We ran SevenNet-l3i5 (machine-learned potential) on Ba3Si2 (P43212) and found that its Hill shear modulus is 8.53 GPa, its E_VRH is 23.04 GPa, its C11 is 37.92 GPa, its C12 is 16.09 GPa, its C13 is 21.05 GPa and its C33 is 39.63 GPa.